First-principles data

| crystal | space group | case | theory | remark | ΔHf [eV per atom] |
|---|---|---|---|---|---|
| Zr3S2Te2Se2 | P1 | P1 order with 60% unlike pairs | MACE-MPA-0 (machine-learned potential) | doubtful: it includes the strain energy of another functional's geometry | -1.24 |
| BeZn3Se4 | I-42m | - | PET-MAD-S 1.6 (machine-learned potential) | - | -0.89 |
| Bi2Sb2Se3Te3 | P2/m | - | r2SCAN+D4 | doubtful: it includes the strain energy of another functional's geometry | -0.26 |
| V2MoAl | P4_2/mmc | - | r²SCAN | - | -0.20 |